Q: What does GW (G0W0@PBE) give for GaP (gallium phosphide) (-1% (110) biaxial strain)?
A: The theoretical band gap is 1.94 eV.
Experiment gives unstrained GaP (zincblende, F-43m) a band gap of 2.27 eV (300 K).

Q: What does DFT (PBEsol) give for TaBiPb2O6 [#38]?
A: The theoretical band gap is 1.45 eV.

Task: estimate the rVV10 result for hexagonal GeSb4Te7 [P-3m1] (+1% biaxial strain in the (0001) plane) (remark: doubtful: the gap is so narrow that the bands may be crossed or inverted).
Answer: theoretical band gap 0.11 eV
As measured, GeSb4Te7 (amorphous) has an optical gap of 0.5 eV (film, optical transmission).

Q: What does HSE06+D3(BJ) give for a sheet of Bi3SbS6?
A: The theoretical band gap is 1.45 eV.

Q: What does r2SCAN meta-GGA give for MgCuO2 [P-6m2] (+2% biaxial strain in the (0001) plane, other dimensions held)?
A: The theoretical band gap is 0.00 eV.

Task: estimate the r2SCAN meta-GGA result for In4P2NSb [#8].
Answer: theoretical band gap 0.00 eV

Task: estimate the rev-vdW-DF2 result for Sn2TiSSe5 [#156] (under uniaxial strain of +3% in the [11-20] direction).
Answer: theoretical band gap 0.00 eV

Task: estimate the HSE06 hybrid DFT result for RuTiCa2O6 [#25].
Answer: theoretical band gap 0.00 eV

Q: What does PBEsol+D3(BJ) give for Zn5S3Se2 [#160] (at 2 GPa)?
A: The theoretical band gap is 1.92 eV.

Q: What does DFT (PBEsol) give for Ga4As2N3Sb3 [#8]?
A: The theoretical band gap is 0.00 eV.

Task: estimate the r²SCAN+rVV10 result for Zn3HgCdS5 [#160].
Answer: theoretical band gap 1.24 eV

Q: What does HSE06@PBE give for YAgO2 [#194] ((11-20) biaxial strain, ε∥ = -1.5%, ε⊥ = 0)?
A: The theoretical band gap is 4.07 eV.

Q: What does mBJ give for 51R-silicon carbide?
A: The theoretical band gap is 2.94 eV.
In the lab, SiC (6H, P63mc) shows a band gap of 2.86 eV (300 K).

Task: estimate the HSE06@PBE result for SrSnO3 [Pm-3m] (on the lattice of BaSnO3).
Answer: theoretical band gap 1.93 eV
When unstrained SrSnO3 (orthorhombic perovskite, Pnma) is measured, the band gap is 4.27 eV (indirect).

Task: estimate the rSCAN result for BNO4 [#82].
Answer: theoretical band gap 7.14 eV

Task: estimate the DFT-LDA result for TiNbN2 [C2/m] (+1.6% uniaxial strain along [100]).
Answer: theoretical band gap 0.00 eV

Task: estimate the PBE0 result for NbNa2NO6 [#155].
Answer: theoretical band gap 4.17 eV

Q: What does vdW-DF-C09 give for Ba3Al2Sn2 [Immm]?
A: The theoretical band gap is 0.00 eV.

Q: What does HSE06@PBE give for a free-standing 2D crystal of BiSnSbTe4?
A: The theoretical band gap is 0.93 eV.

Task: estimate the vdW-DF-C09 result for HfZrPb2O6 [#99].
Answer: theoretical band gap 2.23 eV

Task: estimate the r²SCAN+SOC result for rutile iridium oxide (under uniaxial strain of -3% in the [110] direction).
Answer: theoretical band gap 0.00 eV
In the lab, unstrained IrO2 (rutile, P42/mnm) shows a band gap of 0 eV (metallic, no gap).

Task: estimate the DFT (PBE) result for WHfO5 [#6] (+3% (100) biaxial strain) (remark: doubtful: the gap is so narrow that the bands may be crossed or inverted).
Answer: theoretical band gap 0.09 eV

Task: estimate the DFT (PBE) result for LaCa3Ge8 [#115] ((100) biaxial strain, ε∥ = +1%, ε⊥ = 0).
Answer: theoretical band gap 0.00 eV

Task: estimate the DFT (PBEsol) result for CaTiO3 (calcium titanate) [#221] (at the lattice parameters of SrTiO3).
Answer: theoretical band gap 1.79 eV
Experimentally, unstrained CaTiO3 (Pnma) has a band gap of 3.6 eV (approximate).